Calculated properties

| compound | space group | system | functional | remark | result |
|---|---|---|---|---|---|
| Mg-doped 4H-SiC (P6₃mc, 1.56% of C sites substituted, 7.6×10²⁰ cm⁻³) | - | ordered neutral dopant array, h-type site with 4 silicon neighbours, undoped r2SCAN cell, mirror (m) site symmetry, no spin-orbit coupling | HSE06 on r2SCAN geometries | not checked against measurements; another form is close in energy, and other methods may prefer it | calculated mean energy of the third-lowest minority-spin impurity band in the gap (above the valence band edge) 3.13 eV; calculated bottom of the third-lowest minority-spin impurity band in the gap (above the valence band edge) 2.97 eV; calculated top of the third-lowest minority-spin impurity band in the gap (above the valence band edge) 3.32 eV; filling of the third-lowest minority-spin impurity band in the gap 0.0 %; share on Mg of the third-lowest minority-spin impurity band in the gap 8 %; share on Mg's neighbors of the third-lowest minority-spin impurity band in the gap 41 % |
| amorphous indium-gallium oxide (2:1 In:Ga) | - | In atom (bonded to 7 O; 3.94 Å from the defect) at an O vacancy holding one H (charge +1; as H on metal; the missing O was bonded to 4 In; nearest metals In at 2.0 Å, In at 2.2 Å, In at 2.3 Å, In at 2.6 Å and In at 3.6 Å) | DFT-r2SCAN | such values missed their lab check, which had only other elements; a learned potential made the glass; the sign means little, as η is near 1 | C_Q (e²qQ/h) of ¹¹⁵In -285 MHz; EFG tensor asymmetry 0.95 |
| β-Si₃N₄(101̄0) slab capped with 4.5 NH₂/nm² and 4.5 NH/nm² | - | etch step (*N)3SiF + HF(g) + NH3(g) → (*N)2SiF2 + *NH + NH3(g) (HF breaking the Si-N back bond, with NH3 as the proton's relay), simulation box with 1.32 nm² in-plane area | HSE06-D3(BJ)//r2SCAN+rVV10 | not checked against measurements; a better way to the gas may need less | desorption energy of the gas-phase product 0.45 eV |
| amorphous In-Zn oxide (In:Zn = 1:3) | - | O atom (bonded to 2 In and 2 Zn at 1.96 to 2.16 Å), defect-free, quenched sample 7 | HSE06 on r2SCAN geometries | such values missed their lab check; a learned potential made the glass | nuclear quadrupole coupling constant C_Q of ¹⁷O 1.93 MHz |
| SiHCl₃* dissociation into SiHCl₂* and Cl* on Si-terminated CoSi₂(111) with 5.4 preadsorbed Co atoms per nm² | - | slab area 1.12 × 10⁻¹⁴ cm² per cell | r2SCAN+rVV10//rev-vdW-DF2 | the same calculation in rev-vdW-DF2 missed its lab check on clean surfaces' barriers; may include the slab's own magnetism; the program warned about an electronic state; DFT didn't follow the whole path; it binds differently on the clean surface | TS energy shift, covered minus clean surface, gas-referenced -1.22 eV |
| the reaction Al(N(CH3)2)(dmap)* → Al(N(CH3)2)* + dmap* on Al/Cu-terminated θ-CuAl2(101) | - | dmap: 1-dimethylamino-2-propoxide | optB88-vdW//rev-vdW-DF2 | the same calculation in rev-vdW-DF2 missed its lab check; DFT didn't follow the whole path | forward activation barrier from the adsorbed reactant 1.46 eV |
| layered hexagonal AlN alloyed with Y (33.3% of the cation sublattice), flat layers imposed | - | Al₃₂Y₁₆N₄₈ SQS supercell, one configuration, coherent with wurtzite (0001) at +1% biaxial strain | DFT-r2SCAN | not checked against measurements | cell parameter a 3.384 angstrom; unit-cell edge c 4.851 angstrom |
| zinc blende indium(III) phosphide | F4̄3m, #216 | substitutional Si on the P site (Si(P)), charge 0, spin 1/2, about Cs symmetry, nucleus: In with 3 P at 2.55 to 2.59 Å and 1 Si at 2.56 Å, 2.56 Å from the atom with the most spin, mean of 2 alike | DFT-HSE06 | sensitive to the k-mesh; the isotropic part lacks core polarization | smallest-magnitude principal component of the indium-115 hyperfine interaction -35.5 MHz; A(¹¹⁵In) principal value (second largest in magnitude) -65.2 MHz; ¹¹⁵In hyperfine A-tensor eigenvalue with the largest absolute value -68.7 MHz |
| diamond cubic silicon | Fd3̄m, #227 | Au–Mn complex (Au(Si)–Mnᵢ), overall spin moment 4 μB when the defect charge is 0, 5 μB when it is -1 | DFT-r2SCAN | this method missed its lab check | acceptor ionization energy (0/1-) 0.65 eV; (0/1-) acceptor level below the conduction band 0.12 eV |
| gaseous SbOCl2 | - | name: dichlorooxoantimony | G0W0@ωB97X-D3(BJ)//ωB97X-D3(BJ) | not checked against measurements | BE of occupied level 7 (levels counted from the highest, degeneracies grouped) 12.9 eV; BE of occupied level 8 (levels counted from the highest, degeneracies grouped) 13.0 eV; BE of occupied level 9 (levels counted from the highest, degeneracies grouped) 13.2 eV; BE of occupied level 10 (levels counted from the highest, degeneracies grouped) 13.9 eV; BE of occupied level 11 (levels counted from the highest, degeneracies grouped) 14.2 eV; BE of occupied level 12 (levels counted from the highest, degeneracies grouped) 14.2 eV |
| rutile stannic oxide | - | In–In complex (In(Sn)–In(Sn)), charge 0, spin 1, about Cs symmetry, nucleus: Sn with 6 O at 2.05 to 2.08 Å, 7.4 Å from the atom with the most spin, mean of 2 alike | PBEsol on HSE06 geometries | not a gapped ground state in this method; the isotropic part lacks core polarization | ¹¹⁹Sn isotropic hyperfine parameter 16.0 MHz; axial component b of the tin-119 hyperfine tensor (A∥ = A_iso + 2b) -0.17 MHz |
| monoclinic ZrO2 | P21/c | La on Zr's site next to Sc on Zr's site, charge -1, spin 1/2, about C1 symmetry, nucleus: La with 7 O at 2.25 to 2.48 Å, part of the defect, 2.37 Å from the atom with the most spin | DFT-HSE06 | this charge is never the stable one; the isotropic part lacks core polarization | isotropic HFCC for lanthanum-139 131 MHz; axial component T of the ¹³⁹La A-tensor (A∥ = a_iso + 2T) 34.6 MHz |
| β-Ga2O3 | C2/m | Zn on Ga's site next to Zr on Ga's site, charge +1, spin 1/2, on the Ga site with 4 O at a mean 1.84 Å and the Ga site with 6 O at a mean 2.00 Å, about C1 symmetry, nucleus: Zn with 4 O at 1.90 to 1.98 Å, part of the defect, 1.98 Å from the atom with the most spin | r2SCAN on HSE06 geometries | the isotropic part lacks core polarization | isotropic hyperfine coupling constant of ⁶⁷Zn -11.5 MHz; b(⁶⁷Zn) (hyperfine convention A∥ = a + 2b) -1.84 MHz |
| amorphous In-Ga-Zn-O (In:Ga:Zn = 1:3:6) | - | Zn atom (bonded to 4 O; 3.47 Å from the defect) (the higher in coupling of 2 such) at an O vacancy holding one H (charge -1; as H on metal; the missing O was bonded to 1 Ga and 3 Zn; nearest metals Zn at 1.5 Å, Ga at 1.7 Å, Zn at 2.0 Å, Zn at 2.3 Å and Ga at 3.5 Å) | HSE06 on r2SCAN geometries | such values missed their lab check; a learned potential made the glass; metals trap two of the electrons, and in HSE06 such forms are almost never as stable as charge +1 | nuclear quadrupole coupling constant C_Q of ⁶⁷Zn 28.5 MHz |
| amorphous indium-zinc oxide (1:1 In:Zn) | - | In atom (bonded to 4 O; 2.97 Å from the defect) at an O vacancy holding one H (charge +1; as H on metal; the missing O was bonded to 2 In and 2 Zn; nearest metals Zn at 1.9 Å, In at 2.1 Å, Zn at 2.6 Å, In at 3.0 Å and In at 3.6 Å) | DFT-r2SCAN | not checked against measurements; a learned potential made the glass; without the cell's charged background, about 0.2 eV higher per unit of positive charge; with the core hole its sign may differ | In 1s BE shift (initial state only) vs. mean In BE of the defect-free film 0.63 eV; initial-state chemical shift of the In 1s XPS binding energy from the same atom's defect-free value 0.22 eV |
| one Li atom on free-standing pristine monolayer 1H-WSe₂, at 2% biaxial tension | - | in its adsorbed configuration | r2SCAN+rVV10 | - | Bader effective charge of Li, positive for electron loss 0.90 e; nearest-neighbour Li–Se distance 2.49 angstrom; nearest-neighbour Li–W distance 3.10 angstrom |